Calculated properties

a learned potential, which relaxed it where DFT didn't run on Y2Rh4PbBi (space group P4/mmm) finished: volume from machine-learning force field relaxation without DFT refinement = 18.37 Å3/atom, E_form (relaxed and evaluated with an ML potential) = -0.619 eV per atom, energy relative to competing phases after MLIP-only relaxation = 9 meV atom⁻¹
a learned potential, which relaxed it where DFT didn't run on Bi2PbI (space group #164) finished: volume from machine-learning force field relaxation without DFT refinement = 36.15 Å3/atom, E_form (relaxed and evaluated with an ML potential) = -0.115 eV per atom, energy relative to competing phases after MLIP-only relaxation = 114 meV atom⁻¹
a learned potential, which relaxed it where DFT didn't run on ZrAuTe5 (space group #11) finished: volume from machine-learning force field relaxation without DFT refinement = 30.28 Å3/atom, E_form (relaxed and evaluated with an ML potential) = -0.424 eV per atom, energy relative to competing phases after MLIP-only relaxation = 67 meV atom⁻¹
a learned potential, which relaxed it where DFT didn't run on potassium dicyanamide (space group #13) finished: volume from machine-learning force field relaxation without DFT refinement = 12.88 Å3/atom, E_form (relaxed and evaluated with an ML potential) = -0.151 eV per atom, energy relative to competing phases after MLIP-only relaxation = 81 meV atom⁻¹